DFT results

the aqueous reaction SiF$_3$-OSi(NH$_2$)$_3$ + H$_3$O⁺ (acid hydrolysis of the Si-O bond, silicon oxynitride cluster model) (associative pathway, 3 additional explicit waters, etchant concentration 1 mol/L) was studied in PBE0-D3(BJ)/SMD//B3LYP-D4 (remark: this method missed its lab check), where its free energy of the product complex with respect to the isolated reactants at 25 °C equals -28.8 kJ mol⁻¹.